Calculated properties

untwinned (type-A) CoSi₂(111)/Si(111) heterointerface with S atoms occupying Si sites, 1.95×10¹⁴ cm⁻² by HSE06 (remark: a nearly equal site gives another shift; the contact is strongly strained; a lone dopant may differ; an idealized interface; the same calculation in r2SCAN failed its lab check) => segregation energy (from the interior of CoSi2) -0.08 eV
film of orthorhombic SrBi₂Ta₂O₉ (100) on cubic CuBr (100) by r²SCAN+rVV10 with HSE06 band edges => valence offset (film less substrate) -2.60 eV, conduction offset (film less substrate) -1.06 eV
F-terminated diamond (001)–VP₄ interface by r²SCAN with HSE06 band edges (remark: this method failed its lab check) => electron barrier 2.03 eV, hole barrier 3.27 eV
double-layer TiTaS₄ by r²SCAN+rVV10 (remark: this method failed a lab check: work of separation) => work of separation 0.339 J/m²
orthorhombic Ni₂Si (001) on top of rhombohedral MnTiO₃ (101̄4) by r²SCAN+rVV10 => shortest distance across 1.92 Å, interface dipole 0.27 eV
I41/amd YSi2(101) on I41/a CaWO4(101) by r²SCAN+rVV10 => shortest distance across 2.25 Å, interface dipole 0.85 eV
orthorhombic Sr₂PdO₃ (001) on top of monoclinic Y₂Si₂O₇ (110) by r²SCAN+rVV10 => work of separation 0.89 J/m², shortest distance across 2.22 Å, interface dipole -1.83 eV
orthorhombic Si₂CN₄ (100) on top of cubic NiAl (110) by r²SCAN+rVV10 (remark: an idealized interface; this method failed its lab check) => inverse interface capacitance with relaxed ions -2.1 m²/F, added equivalent oxide thickness with relaxed ions -0.7 Å
R-3m Bi(0001) on P63/mmc MoSe2(0001) by r²SCAN+rVV10 with HSE06 band edges (remark: this method failed a lab check: a barrier's change between two metals on one substrate) => electron barrier 0.28 eV, hole barrier 1.12 eV
HfSe₂ monolayer on a Zn (0001) electrode by r²SCAN+rVV10 => unrelaxed work of separation 0.527 J/m², spacing 3.032 Å, work function of the contact 4.228 eV, change of vacuum level on adding the sheet 0.657 eV
crystalline Au₃Ta on an a-HfO₂ substrate, with 7 O/nm² at the interface by r2SCAN (remark: a learned potential made the glass; this method failed its lab check) => effective work function 5.497 eV
cubic Ti₃InN (111) on top of cubic Si (111) by r²SCAN+rVV10 => shortest distance across 2.50 Å
crystalline HfTaC₂ on an a-ZrO₂ substrate, with 4.5 O/nm² at the interface by r²SCAN with HSE06 band edges (remark: a learned potential made the glass; doubtful) => hole barrier 4.334 eV
film of tetragonal AlGaAs₂ (112) [zincblende (110)] on tetragonal CuAlSe₂ (110), fit 2 by r²SCAN+rVV10 with dielectric-dependent hybrid r²SCAN band edges (remark: not checked against measurements) => valence offset (film less substrate) 0.43 eV, conduction offset (film less substrate) -0.27 eV
ScCu2Ga on InGaAs2(001) by r2SCAN => interface energy -0.15 J/m²
rhombohedral Zr₃O (0001)/hexagonal BaTiSi₃O₉ (112̄0) interface by r²SCAN+rVV10 with HSE06 band edges (remark: this method failed a lab check: a barrier's change between two metals on one substrate) => electron barrier 0.52 eV, hole barrier 4.54 eV
In0.1875Al0.5Ga0.3125P0.3125Sb0.6875/Hg0.5Cd0.5S on InP(110) by HSE06+SOC (remark: this method failed a lab check: barrier for electrons) => electron barrier from the first layer into the second -1.258 eV
tetragonal CuAl₂ (101)/orthorhombic MgSiN₂ (100) interface by r²SCAN+rVV10 with HSE06 band edges (remark: this method failed a lab check: a barrier's change between two metals on one substrate) => electron barrier 3.11 eV, hole barrier 2.48 eV
hexagonal NbSe₂ (0001) on top of cubic NbIr₃ (111) by r²SCAN+rVV10 => work of separation 1.99 J/m², shortest distance across 2.51 Å, contact potential 0.55 eV
In₀.₃₇₅Al₀.₆₂₅P₀.₅Sb₀.₅–In₀.₅₆₂₅Al₀.₄₃₇₅As₀.₈₇₅P₀.₁₂₅ heterointerface (substrate: InP(001)) by HSE06+SOC => electron barrier from the first layer into the second -0.416 eV, hole barrier from the first layer into the second 0.422 eV, calculated first layer's gap 1.397 eV, calculated second layer's gap 1.402 eV
cubic Nb₃Te (110) on top of orthorhombic Gd₃GaO₆ (110) by r²SCAN+rVV10 (remark: this method failed a lab check: work of separation) => work of separation 2.10 J/m²
In0.8125Al0.1875As0.875P0.125/In0.25Ga0.75As on InP(001) by HSE06+SOC => electron barrier from the first layer into the second -0.078 eV, hole barrier from the first layer into the second -0.179 eV, calculated first layer's gap 0.865 eV, calculated second layer's gap 0.609 eV
cubic LiTl (110)/tetragonal ZnSnAs₂ (110) interface by r²SCAN+rVV10 with HSE06 band edges (remark: this method failed a lab check: a barrier's change between two metals on one substrate) => electron barrier 0.10 eV, hole barrier 0.54 eV
film of cubic CsPbF₃ (110) on hexagonal CdS (112̄0) by r²SCAN+rVV10 with HSE06 band edges => valence offset (film less substrate) 0.31 eV